Simulation summary

Pnma YCuS2(001) on P-3m1 Nd2O2Se(0001), fit 2 by r2SCAN+rVV10 -> work of interfacial separation 0.615 J/m^2, shortest nearest-neighbor distance across the interface 1.97 Å, interface dipole 0.219 eV
trigonal Te(10-10) on a tetragonal K₂HgO₂(001) substrate, lattice match 2 by r2SCAN+rVV10 -> work of interfacial separation 0.220 J/m^2, shortest nearest-neighbor distance across the interface 3.11 Å, interface dipole 1.12 eV
1T-PtTe₂(0001) on a tetragonal Ta₅Ge₃(110) substrate by r2SCAN+rVV10 -> work of interfacial separation 1.92 J/m^2, shortest nearest-neighbor distance across the interface 2.71 Å, contact potential difference Φ(PtTe₂) − Φ(Ta₅Ge₃) 0.348 eV
P213 RuSi(100) on P2/c ZnWO4(010) by r2SCAN+rVV10 -> work of interfacial separation 1.13 J/m^2, shortest nearest-neighbor distance across the interface 1.81 Å, interface dipole 0.401 eV
Ga₂O₃(010) (β-gallia structure)–Ir(111) interface by r2SCAN+rVV10 (remark: this method failed a lab check: a work of adhesion's change between two substrates) -> work of separation (WoS) 2.12 J/m^2, work of adhesion W_ad (at most 2γ_metal) 2.12 J/m^2, contact angle (CA) 106 deg
cubic Ir(111) on a cubic YIr₂(111) substrate by r2SCAN+rVV10 -> work of interfacial separation 4.49 J/m^2, shortest nearest-neighbor distance across the interface 2.54 Å, contact potential difference Φ(Ir) − Φ(YIr₂) 1.80 eV
orthorhombic PdSe₂(001) on an orthorhombic MoO₃(100) substrate by r2SCAN+rVV10 -> work of interfacial separation 0.289 J/m^2, shortest nearest-neighbor distance across the interface 2.95 Å, interface dipole -1.84 eV
hexagonal LiO(0001) on a hexagonal BaNiO₃(10-10) substrate by r2SCAN+rVV10 -> work of interfacial separation 1.46 J/m^2, shortest nearest-neighbor distance across the interface 1.79 Å, interface dipole 0.407 eV
fcc Pt(100) on a tetragonal CoSn₂(110) substrate by r2SCAN+rVV10 -> work of interfacial separation 3.50 J/m^2, shortest nearest-neighbor distance across the interface 2.60 Å, contact potential difference Φ(Pt) − Φ(CoSn₂) 1.39 eV
bcc Nb(110) on a tetragonal GeO₂(100) substrate by r2SCAN+rVV10 (remark: this method failed a lab check: work of separation) -> work of interfacial separation 3.81 J/m^2
cubic RbBr(100) on a cubic GaAs(100) substrate, lattice match 2 by r2SCAN+rVV10 -> work of interfacial separation 0.275 J/m^2, shortest nearest-neighbor distance across the interface 2.61 Å, interface dipole -1.30 eV
tetragonal HfSiS(001) on an orthorhombic AlInN₂(100) [wurtzite (11-20)] substrate by r2SCAN+rVV10 (remark: this method failed a lab check: work of separation) -> work of interfacial separation 0.489 J/m^2
monoclinic Ba₂Bi₂O₅(100) on a wurtz-stannite Cu₂HgSiS₄(010) substrate by r2SCAN+rVV10 -> work of interfacial separation 0.646 J/m^2, shortest nearest-neighbor distance across the interface 1.64 Å, interface dipole -2.51 eV
hexagonal GaN(0001)A on a cubic Ar(111) substrate, lattice match 2 by r2SCAN+rVV10 -> work of interfacial separation 0.211 J/m^2, shortest nearest-neighbor distance across the interface 3.03 Å, interface dipole 0.674 eV
tetragonal RbN₃(001) on a tetragonal CdZnTe₂(001) [zincblende (100)] substrate by r2SCAN+rVV10 -> work of interfacial separation 0.439 J/m^2, shortest nearest-neighbor distance across the interface 2.05 Å, interface dipole -3.52 eV
orthorhombic SrRuO₃(010) on a cubic HoTl(110) substrate by r2SCAN+rVV10 -> work of interfacial separation 4.56 J/m^2, shortest nearest-neighbor distance across the interface 2.21 Å, contact potential difference Φ(SrRuO₃) − Φ(HoTl) 0.986 eV
F-43m CdTe(110) on F-43m AlP(110) by r2SCAN+rVV10 -> work of interfacial separation 0.579 J/m^2, shortest nearest-neighbor distance across the interface 2.48 Å, interface dipole -0.502 eV
hexagonal BaAgSb(10-12) on a rhombohedral KDyS₂(10-11) substrate by r2SCAN+rVV10 -> work of interfacial separation 0.538 J/m^2, shortest nearest-neighbor distance across the interface 2.51 Å, interface dipole 1.26 eV
P3121 Se(10-10) on P42/mnm SnO2(100) by r2SCAN+rVV10 -> work of interfacial separation 0.357 J/m^2, shortest nearest-neighbor distance across the interface 2.70 Å, interface dipole -0.905 eV
orthorhombic Si₂N₂O(110) on a cubic Cu₃VS₄(110) substrate by r2SCAN+rVV10 -> work of interfacial separation 1.00 J/m^2, shortest nearest-neighbor distance across the interface 1.85 Å, interface dipole 1.27 eV
tetragonal Ti₅Si₄(101) on a cubic TiC(100) substrate, lattice match 2 by r2SCAN+rVV10 -> work of interfacial separation 2.95 J/m^2, shortest nearest-neighbor distance across the interface 1.85 Å, contact potential difference Φ(Ti₅Si₄) − Φ(TiC) -0.128 eV
hexagonal Hf(10-10) on a c-BN(110) substrate by r2SCAN+rVV10 (remark: this method failed a lab check: work of separation) -> work of interfacial separation 2.62 J/m^2
hexagonal InN(11-20) on an orthorhombic BaMgF₄(010) substrate by r2SCAN+rVV10 -> work of interfacial separation 0.528 J/m^2, shortest nearest-neighbor distance across the interface 2.27 Å, interface dipole 0.312 eV
Pm-3m CuAu3(100) on Fm-3m Au(100), fit 2 by r2SCAN+rVV10 -> work of interfacial separation 3.23 J/m^2, shortest nearest-neighbor distance across the interface 2.78 Å, contact potential difference Φ(CuAu₃) − Φ(Au) -0.206 eV